Compound; System; Theory; Remark; E_2 + E_2 − EN (adsorbed clusters, N the total number of atoms) [eV]
4-atom Rh nanocluster on the (101) face of α-cristobalite SiO₂ carrying 2.4 Me3SiO groups/nm² and 2.4 OH groups/nm²; most stable structure located, not reacted with the substrate; HSE06+D3(BJ)//r2SCAN+rVV10; "the same calculation in r2SCAN+rVV10 missed its lab check; may include a change of the surface itself; an atom lies within the surface; rests on an intact structure that is metastable against reacting with the surface"; 1.79